Calculated properties

r2SCAN with HSE06 band edges predicts that a bromine self-interstitial in La2NBr2F (space group Ibam) (growth conditions most conducive to defect formation) has a formation energy with Fermi level in mid gap of 4.08 eV. r2SCAN+rVV10 with HSE06 band edges predicts that Fe on W's site in WMoS4 (space group P-3m1) (in the growth that favours it most) (remark: further charges may be stable) has a formation energy with Fermi level in mid gap of 2.21 eV. r2SCAN with HSE06 band edges gives a sulfur substitutional on oxygen in orthorhombic As2O5 (4a site at x = 0.21, y = 0.22, z = 0.25, in equilibrium with the competing phases the host would decompose into) a formation energy with Fermi level in mid gap of 3.84 eV. r2SCAN with HSE06 band edges predicts that the oxygen vacancy in LaTa3O9 (space group P2_1/m) (Wyckoff 2e, fractional coordinates (0.08, 0.25, 0.99), defect formation energy minimized over allowed chemical potentials) (remark: further charges may be stable; By its imaginary polar vibration the perfect crystal would distort at 0 K, and these numbers are for the undistorted form) has a formation energy with Fermi level in mid gap of -2.58 eV. r2SCAN with HSE06 band edges gives a vanadium substitutional on scandium in ScNbO4 (space group Pnc2) (growth conditions most conducive to defect formation) a formation energy with Fermi level in mid gap of -0.39 eV. r2SCAN with HSE06 band edges predicts that a scandium self-interstitial in spinel MgSc2Se4 (growth conditions most conducive to defect formation) has a formation energy with Fermi level in mid gap of 0.02 eV. r2SCAN+rVV10 with HSE06 band edges gives a sulfur substitutional on phosphorus in Ba3Sn2P4 (space group P2_1/c) (Wyckoff 4e, fractional coordinates (0.07, 0.68, 0.2), defect formation energy minimized over allowed chemical potentials) (remark: further charges may be stable) a formation energy with Fermi level in mid gap of 0.52 eV. r2SCAN with HSE06 band edges gives a lithium substitutional on strontium in Sr2CaBN3 (space group P4/mmm) (growth conditions most conducive to defect formation) (remark: further charges may be stable) a formation energy with Fermi level in mid gap of 0.98 eV. r2SCAN with HSE06 band edges predicts that a lanthanum substitutional on mercury in Ag2HgGeS4 (space group Pc) (growth conditions most conducive to defect formation) has a formation energy with Fermi level in mid gap of 0.92 eV. r2SCAN+rVV10 with HSE06 band edges predicts that C on P's site in monoclinic GeP (space group C2/m) (site 4i at 0.34 0 0.32, in the growth that favours it most) has a formation energy with Fermi level in mid gap of 2.18 eV. r2SCAN with HSE06 band edges predicts that a magnesium substitutional on samarium in Sm2O2(CN2) (space group P-3m1) (growth conditions most conducive to defect formation) (remark: further charges may be stable) has a formation energy with Fermi level in mid gap of 2.18 eV. r2SCAN with HSE06 band edges gives an arsenic self-interstitial in NbO(AsO4) (space group P4/n) (growth conditions most conducive to defect formation) (remark: further charges may be stable) a formation energy with Fermi level in mid gap of 2.41 eV.